Simulation summary

Calculations on InGa2Al2N5 [R3m] with r2SCAN yield a lattice parameter along the a axis of 3.210 Å, a lattice parameter c of 39.72 Å, a ρ of 5.317 g cm⁻³, an average nearest-neighbor distance ⟨d_NN⟩ of 1.931 Å, a shortest Al nearest-neighbour distance of 1.855 Å and a longest center-to-vertex distance in the Al coordination polyhedron of 1.948 Å. With PBEsol, we obtain for CoFe [Cmmm] (+2.25% uniaxial strain along [001], other dimensions held) a density of states within about 0.2 eV of the Fermi energy of 0.886 states/eV per atom, a ⟨v_F⟩ of 3.590 10⁵ m/s, a spin polarisation near the Fermi level of -61.37 %, a highest spin moment of any atom of 2.585 μB, an energy difference ΔE with respect to the unstrained lattice of 5.676 meV atom⁻¹ and a tension-positive uniaxial stress of 8.149 GPa. In the lab, unstrained CoFe (Pm-3m) shows an ordered moment of 2.9 μB (for Fe, ordered alloy, neutron diffraction and magnetometer). With PBEsol, we obtain for a 2D sheet of TiTe2 a density of states within about 0.2 eV of the Fermi energy of 0.493 states/eV per atom and an average in-plane Young's modulus Y_2D of 42.11 N/m. With PET-OMAD-S (machine-learned potential), we obtain for Li4Au2SnPb [R3m] a lowest zone-centre optic mode frequency (negative when imaginary) of 34.82 cm^-1. Calculations on Cd2STe [P3m1] with HSE06 yield a theoretical direct band gap of 0.931 eV. Calculations on GaSb [P4/mmm] with r2SCAN yield a formation energy from the elements of 0.2 eV per atom. As measured, GaSb (zincblende, F-43m) has a formation enthalpy of -44 kJ/mol (298 K). Calculations on Pt3Cd3Ga2 [Pmm2] with PBEsol yield a lattice parameter along the a axis of 4.315 Å, a length of lattice vector b of 5.783 Å, a lattice parameter c of 5.356 Å, a ρ of 13.19 g cm⁻³, an average nearest-neighbor distance ⟨d_NN⟩ of 2.731 Å and a shortest Cd nearest-neighbour distance of 2.726 Å. With MACE-MPA-0 (machine-learned potential), we obtain for Co2NiCu [R3m] a bulk modulus B of 179 GPa. With PBEsol, we obtain for SnMgTe2 [R-3m] a mean atomic volume of 29 Å^3/atom. Calculations on ScInN2 [Cmmm] with PBEsol (remark: doubtful) yield a hole eff. mass (directional harmonic avg.) of 0.542 m0. With PET-OMat-S (machine-learned potential), we obtain for InGa3Sb3As [Cm] a θ_D from the mean sound velocity of 236.2 K. Calculations on CuSe [Fm-3m] with AM05 yield a density of states within about 0.2 eV of the Fermi energy of 0.491 states/eV per atom and a ⟨v_F⟩ of 8.576 10⁵ m/s.